- InSbSe$_{3}$, neutral Va$_{Sb}$ defect in a sheet, 35 atoms/cell: PBEsol (remark: doubtful) vacuum work function 5.59 eV
- Y5Te, (110) film, about 13 Å thick, with Lu for the outermost Y: PBEsol vacuum work function 3.04 eV
- Cu$_{3}$Sn in Pm$\bar{3}$m, (111) face, 4.4 Å thick film: LDA vacuum work function 4.74 eV
- MgLaSc2Pd4 in R-3m, (11-20) surface, 6.8 Å film: r2SCAN vacuum work function 3.51 eV
- scandium monosulfide (ScS) in P6$_{3}$/mmc, (11$\bar{2}$0) face, 3.6 Å thick film: BEEF-vdW vacuum work function 3.95 eV
- MgZr$_{6}$Bi$_{2}$ in P$\bar{6}$2m, (10$\bar{1}$0) face, 13.5 Å thick film: r2SCAN vacuum work function 3.49 eV
- Co$_{4}$PdNi in P3m1, (11$\bar{2}$0) face, 7.6 Å thick film: SOGGA vacuum work function 4.50 eV
- Mg$_{3}$LaY$_{2}$Ir$_{3}$ in Amm2, (010) face, 12.5 Å thick film: r2SCAN+SOC vacuum work function 3.00 eV
- Mg$_{2}$CuAl, film, in (0001) orientation,, ≈13-Å-thick layer with the outermost Mg substituted by Ca, indices in the ordered crystal's lattice basis: HSE06 vacuum work function 2.69 eV
- Zr2Ni4GaSb in P-3m1, (10-10) surface, 10.7 Å film: r2SCAN vacuum work function 3.60 eV
- Ti$_{2}$Ru$_{3}$Ni$_{2}$Al$_{3}$ in P4mm, (110) face, 8.5 Å thick film: r2SCAN vacuum work function 4.68 eV
- Y$_{8}$Ti in I4/mmm, (100) face, 10.4 Å thick film: HSE06 vacuum work function 3.10 eV
- SrCa$_{5}$Zn$_{6}$ in Cmmm, (010) face, 7.8 Å thick film: HSE06 vacuum work function 3.15 eV
- NbVSb$_{4}$ in Cm, (010) face, 7.2 Å thick film: r2SCAN vacuum work function 4.52 eV
- BaPd$_{2}$SnSb in P2$_{1}$/m, (010) face, 9.3 Å thick film: r2SCAN vacuum work function 3.83 eV
- TlCuF$_{3}$ in I4/mcm, (100) face, 11.9 Å thick film: r2SCAN+rVV10+SOC vacuum work function 6.32 eV
- Y$_{3}$RhPd$_{2}$InSn$_{2}$ in Amm2, (010) face, 19.9 Å thick film: SOGGA vacuum work function 3.41 eV
- beta-ZrSi in Cmcm, (100) surface, 7.5 Å film: HSE06 vacuum work function 3.98 eV
- Ca$_{5}$Zn$_{4}$Ge in P4/mmm, (110) face, 7.6 Å thick film: LDA vacuum work function 2.27 eV
- InSn2Sb in I-42d, (110) surface, 7.0 Å film: r2SCAN (remark: doubtful: the k-mesh, or the interpolation on it, may be too coarse) vacuum work function 4.36 eV
- Zr$_{3}$In$_{2}$Al in P4/mmm, (110) face, 4.4 Å thick film: BEEF-vdW vacuum work function 3.87 eV
- WCrB in Immm, (100) face, 4.6 Å thick film: TASK vacuum work function 4.05 eV
- Ag$_{5}$Cu$_{2}$ in C2/m, (100) face, 4.7 Å thick film: HSE06 vacuum work function 4.34 eV
- GeSi$_{6}$C in R3m, (11$\bar{2}$0) face, 7.4 Å thick film: BLYP vacuum work function 4.46 eV